First-principles data

* freestanding (001)-oriented Hf0.5Zr0.5O2 thin film 6 cation layers thick, cut from the ferroelectric orthorhombic Pca2_1 phase, polar axis along c, alternating Hf and Zr planes, 2 H2O adsorbed on each surface and 1 H⁺ transferred from the positive to the negative surface per 26 Å² cell: one-shot HSE06 on r2SCAN+rVV10 orbitals and geometries (remark: not checked against measurements; sensitive to the arrangement of H; the k-mesh can miss a band edge) E_vac − E_CBM(bulk) at the positive polar face 0.94 eV, depth of the bulk conduction band minimum below the vacuum level of the negative polar face 0.40 eV